LuHCl2 (P63/mmc, #194) / r2SCAN+rVV10 / electron mass (in the ab plane) 0.87 m_e / electron mass (along c) 2.2 m_e
C12H15ClN2OS (P-1, #2) / r2SCAN+rVV10 / electron mass (at 5° from a) 6.5 m_e / electron mass (at 17° from b) 25 m_e